Within r²SCAN + Landauer transport, sulfur occupying ruthenium sites at a Σ7 (321)/[-111] symmetrical tilt boundary in RuAl with the CsCl structure (solute coverage 3.0 atoms/nm²) (remark: this method missed its lab check on pure metals' clean boundaries; may not be converged) is found to have a specific resistance added to the clean boundary's of 0.62 fΩ m², a specific resistance of 1.74 fΩ m², a mean electron reflection probability of 70.4 % and a Landauer conductance per area of 0.4046 ×10¹⁵ S/m². interstitial B at the (101) twin boundary in C54 TiSi2 (1.24 solute atoms per nm², with a the shortest axis and c the longest) was studied in r²SCAN + Landauer transport (remark: this method missed its lab check on pure metals' clean boundaries; the solute hardly binds there; the solute's site lies off the boundary plane; may not be converged), where its specific resistance added to the clean boundary's equals 0.33 fΩ m², its specific resistance equals 1.31 fΩ m², its mean electron reflection probability equals 45.8 % and its Landauer conductance per area equals 0.3489 ×10¹⁵ S/m². Within PBEsol + Landauer transport, Cl at the Σ11 (332) symmetric tilt boundary about [1-10] in fcc Cu (taking the place of copper atoms, 3.34 solute atoms per square nanometre) (remark: the same calculation in r2SCAN missed its lab check on pure metals' clean boundaries; the solute changed the boundary's structure; may not be converged) is found to have a specific resistance added to the clean boundary's of 0.312 fΩ m², a specific resistance of 0.494 fΩ m², a mean electron reflection probability of 35.7 % and a Landauer conductance per area of 0.7222 ×10¹⁵ S/m². Within r²SCAN + Landauer transport, bcc Mo asymmetric Σ75 (3 -4 0)/(2 -11 10) GB, 52.2° misorientation, with interstitial S (position 3 in the MLIP stability order of 93 sites (most stable = 1), coverage of 0.67 solute atoms per nm²) (remark: this method missed its lab check on pure metals' clean boundaries) is found to have a specific resistance added to the clean boundary's of 0.041 fΩ m², a specific resistance of 0.985 fΩ m², a mean electron reflection probability (incident from the (3 -4 0) grain) of 54.1 %, a mean electron reflection probability (incident from the (2 -11 10) grain) of 53.4 % and a Landauer conductance per area of 0.5452 ×10¹⁵ S/m². aluminum replacing molybdenum at a (112)[1-10] symmetrical tilt boundary in C11b MoSi<sub>2</sub> (solute coverage 4.89 atoms/nm²) was studied in PBEsol + Landauer transport (remark: the same calculation in r2SCAN missed its lab check on pure metals' clean boundaries; may not be converged; sensitive to the cell, as the crystal has few channels), where its specific resistance added to the clean boundary's equals -1.8 fΩ m², its specific resistance equals 11.9 fΩ m², its mean electron reflection probability equals 63.2 % and its Landauer conductance per area equals 0.05324 ×10¹⁵ S/m². Within LAK + Landauer transport, Ta substituting for Si at the Σ11 (113)[1-10] symmetric tilt grain boundary in fluorite CoSi2 (2.13 solute atoms per nm²) (remark: the same calculation in r2SCAN missed its lab check on pure metals' clean boundaries; may not be converged) is found to have a specific resistance added to the clean boundary's of 1.33 fΩ m², a specific resistance of 3.39 fΩ m², a mean electron reflection probability of 73.0 % and a Landauer conductance per area of 0.2151 ×10¹⁵ S/m². Within LAK + Landauer transport, interstitial C at the asymmetric 86° grain boundary (8 -9 1 5)/(4 -3 -1 -15) in hcp Ru (site ranked 35 of 84 from the most stable by a learned potential, 0.97 solute atoms per nm²) (remark: the same calculation in r2SCAN missed its lab check on pure metals' clean boundaries) is found to have a specific resistance added to the clean boundary's of 0.055 fΩ m², a specific resistance of 0.877 fΩ m², a mean electron reflection probability (incident from the (8 -9 1 5) grain) of 56.2 %, a mean electron reflection probability (incident from the (4 -3 -1 -15) grain) of 61.9 % and a Landauer conductance per area of 0.6733 ×10¹⁵ S/m². H at the Σ11 (113) symmetric tilt boundary about [1-10] in fcc Rh (interstitial solute, 2.78×10¹⁴ atoms/cm²) was studied in PBEsol + Landauer transport (remark: the same calculation in r2SCAN missed its lab check on pure metals' clean boundaries), where its specific resistance added to the clean boundary's equals 0.008 fΩ m², its specific resistance equals 0.209 fΩ m², its mean electron reflection probability equals 32.9 % and its Landauer conductance per area equals 1.572 ×10¹⁵ S/m².